Calculated properties

1. InGaZnO4 (amorphous), O atom (bonded to 2 In and 2 Ga at 1.91 to 2.24 Å), quenched structure 2, no defects: HSE06 on r2SCAN geometries (remark: such values missed their lab check; a learned potential made the glass) quadrupole coupling C_Q of ¹⁷O 2.06 MHz